DFT results

HfTiV2O8 [Pm], +1.6% biaxial strain in the (010) plane | PBE | magnetic moment per atom: 0.17 Bohr magnetons per atom